Computed values

With PBE, we obtain for Al8 As1 P7 (R3m, rhombohedral) (+0.75% biaxial strain in the (0001) plane) a direction-averaged hole mass mh (harmonic mean) of 0.411 m₀, a ΔE vs. the undeformed cell of 1.273 meV atom⁻¹ and an average of the two in-plane principal stresses (tension taken as positive) of 1.322 GPa.
With LDA, we obtain for Cs2CdSe2O6 (R-3m) (-1.5% biaxial strain in the (10-10) plane) a direction-averaged hole mass mh (harmonic mean) of 1.629 m₀, a ΔE vs. the undeformed cell of 2.563 meV atom⁻¹ and an average of the two in-plane principal stresses (tension taken as positive) of -1.427 GPa.
With revPBE, we obtain for S1 Te1 Zn2 (P3m1, trigonal) (-2.25% biaxial strain in the (11-20) plane) a direction-averaged hole mass mh (harmonic mean) of 0.284 m₀.
Calculations on Cs2LiSbI6 (Fm-3m) (-1.5% biaxial strain in the (001) plane) with PBEsol yield a direction-averaged hole mass mh (harmonic mean) of 0.780 m₀, a ΔE vs. the undeformed cell of 1.951 meV atom⁻¹ and an average of the two in-plane principal stresses (tension taken as positive) of -0.536 GPa.
Calculations on tetragonal perovskite strontium zirconium oxide (-2% uniaxial strain along [110]) with PBE (remark: doubtful) yield a direction-averaged hole mass mh (harmonic mean) of 0.785 m₀.
With PBEsol, we obtain for In1 N4 Sc2 Y1 (I-4m2, tetragonal) (+1.6% uniaxial strain along [110], other dimensions held) a direction-averaged hole mass mh (harmonic mean) of 0.372 m₀, a ΔE vs. the undeformed cell of 3.247 meV atom⁻¹ and an applied uniaxial stress (σ > 0 for tension) of 5.448 GPa.
With PBE, we obtain for cubic pyrochlore lead pyrotantalate (remark: doubtful) a direction-averaged hole mass mh (harmonic mean) of 2.139 m₀.
With PBE, we obtain for Al2 O6 Pb1 Zr1 (P-3m1, trigonal) a direction-averaged hole mass mh (harmonic mean) of 1.493 m₀.
Calculations on an atomically thin sheet of S1 Se1 W1 (+2% uniaxial strain in its plane, at right angles to a shortest lattice vector) with PBEsol yield a direction-averaged hole mass mh (harmonic mean) of 0.419 m₀, a ΔE vs. the undeformed cell of 4.635 meV atom⁻¹ and a uniaxial stress (tension positive) of 2.520 N/m.
Calculations on Ba2 O9 Pb1 Sn3 (P4/mmm, tetragonal) (at 10 GPa) with PBE (remark: doubtful) yield a direction-averaged hole mass mh (harmonic mean) of 1.436 m₀.
With LDA, we obtain for stannous oxide (SnO) (Cmce, orthorhombic) a direction-averaged hole mass mh (harmonic mean) of 0.965 m₀.
Calculations on TiO2(B) (C2/m) with AM05 yield a direction-averaged hole mass mh (harmonic mean) of 3.663 m₀. As measured, TiO2 (anatase, I41/amd) has a hole mass of 0.8 m_e (298 K).
With PBE, we obtain for In2 Mg1 O6 Zn2 (R3m, rhombohedral) (remark: doubtful) a direction-averaged hole mass mh (harmonic mean) of 2.788 m₀.
With WC, we obtain for Al5BN6 (R3) a direction-averaged hole mass mh (harmonic mean) of 0.688 m₀.
With GLLB-SC, we obtain for magnesia (MgO) a direction-averaged hole mass mh (harmonic mean) of 0.789 m₀.
With LDA, we obtain for O2 Sn1 Zn1 (P4mm, tetragonal) a direction-averaged hole mass mh (harmonic mean) of 0.617 m₀.